Ga<sub>4</sub>Al<sub>2</sub>P<sub>5</sub>As (Pmm2) was studied in r²SCAN, where its hole mass (harmonic mean over directions) equals 0.259 m_e.
Within GGA-PBE, gamma-CuBr (F-43m) is found to have a hole mass (harmonic mean over directions) of 0.424 m_e. Measurements on it find a hole mass of 1.4 m_e (from emission band temperature shift, exciton-electron collision emission).
Within GGA-PBEsol, LuAsO4 (I41/amd) is found to have a hole mass (harmonic mean over directions) of 2.622 m_e.
Within GFN1-xTB (tight binding), SnSi<sub>6</sub>C<sub>7</sub> (R3m) is found to have a hole mass (harmonic mean over directions) of 1.624 m_e.